| Formula | Symmetry | System | Theory | Result |
|---|---|---|---|---|
| KNF5 | C2/m | - | r2SCAN+rVV10 | hull distance 28 meV/atom; atomization energy per atom 2.65 eV atom⁻¹; density 2.30 g/cc |
| BaCeV2O8 | P-3m1 | - | r²SCAN | ab-plane hole mass 1.5 m₀ |
| Sr2Ir2Ga2B | C2/m | - | r²SCAN | stiffness coefficient c46 -1.0 GPa |
| Zr5MoZn4 | P4/mmm | - | r²SCAN | interband imaginary permittivity ε″ at 3 eV 18; interband imaginary permittivity ε″ at 5 eV 7.5 |
| Mg15In4Sn | P4/mmm | 119Sn nuclear gamma resonance (NGR) spectrum | r²SCAN | isomeric shift of Sn referred to CaSnO3 or SnO2 2.05 mm/s; Sn Mössbauer ΔEQ -0.20 mm/s; zz component of the Sn electric-field-gradient tensor in its principal axis system 2.37 ×10²¹ V/m²; tin electric field gradient (EFG) asymmetry parameter 0.00 |
| C4H8CuN2O6 | P21/c | - | r2SCAN+rVV10 | formation enthalpy -0.70 eV atom⁻¹ |
| CsRhIrSb2 | I-4m2 | - | r2SCAN+rVV10 | nearest-neighbour bond length d(Ir–Sb) 2.58 Å; nearest-neighbour bond length d(Rh–Sb) 2.58 Å; nearest-neighbour bond length d(Cs–Sb) 3.80 Å |
| Ta3W6Mo | P2_1/m | - | r²SCAN | Ta 5d electron count per atom (filled states) 4.0; centroid of the occupied Ta 5d PDOS (EF = 0) -2.39 eV; W 5d electron count per atom (filled states) 4.9; centroid of the occupied W 5d PDOS (EF = 0) -2.49 eV; Mo 4d electron count per atom (filled states) 5.2; centroid of the occupied Mo 4d PDOS (EF = 0) -2.73 eV |
| SrFeO3 | P2_1/m | - | r2SCAN+U shifted to the HSE06 gap | refractive index at 589 nm at 11° to the c axis 2.01; refractive index along the b axis at 589 nm 2.90; 589 nm refractive index along an indicatrix axis inclined at 32° to a 2.49 |
| Ra2MnB6O12 | R-3 | - | r2SCAN+U | formation enthalpy -2.82 eV atom⁻¹ |
| Ba4GaBr3 | P2/c | - | r2SCAN+rVV10 | gallium site moment 0.12 μB |
| Ba2Pt6SnSi | C2/m | - | r²SCAN | formation enthalpy -0.81 eV atom⁻¹ |
| Cs4RbPu3O12 | I4/mmm | - | r²SCAN | nearest-neighbour bond length d(Pu–O) 1.81 Å; nearest-neighbour bond length d(Rb–O) 2.65 Å; nearest-neighbour bond length d(Cs–O) 3.17 Å |
| Tm2Co2Al | Immm | - | r²SCAN | Tm 5d electron count per atom (filled states) 2.2; centroid of the occupied Tm 5d PDOS (EF = 0) -2.22 eV; Co 3d electron count per atom (filled states) 7.9; centroid of the occupied Co 3d PDOS (EF = 0) -1.90 eV; Al 3p electron count per atom (filled states) 2.4; centroid of the occupied Al 3p PDOS (EF = 0) -2.68 eV |
| NiZnGe | I4/mmm | - | r²SCAN | Ni-3d N(EF) per eV per Ni atom 0.45; Zn-3d N(EF) per eV per Zn atom 0.011; Ge-4s N(EF) per eV per Ge atom 0.10; Ge-4p N(EF) per eV per Ge atom 0.33 |
| Na3Ce2CrS6 | C2/m | - | r²SCAN | Bader volume averaged over Na sites 9.6 Å³; Bader volume averaged over Ce sites 20.1 Å³; Bader volume averaged over Cr sites 10.7 Å³; Bader volume averaged over S sites 32.1 Å³ |